First-principles data

amorphous SiO2 with a surface F coverage of 4.1 nm⁻², etch step (*O)2SiF2 + CF2(g) → (*O)SiF2-CF2-*O (CF2 inserting into the Si-O back bond; once the site has reacted with 1 HF), initial bonds (Å) of one Si at the site: F 1.56, F 1.57, O 1.60, O 1.60, bond broken: 1.60 Å, cell area: 1.45 nm²; transition-state theory on RPBE//r2SCAN+rVV10 (remark: r2SCAN+rVV10 missed its lab check on barriers; one patch of a glass that a learned potential made; one site of one small amorphous model; the surface is metastable, as it has a lower form); log10 of the reaction rate per free site in s⁻¹ from the gas phase at 1 Torr and 25 °C -15.4; log10 of the reaction rate per free site in s⁻¹ from the gas phase at 1 Torr and 250 °C -8.4; log10 of the reaction rate per free site in s⁻¹ from the gas phase at 1 Torr and 600 °C -4.6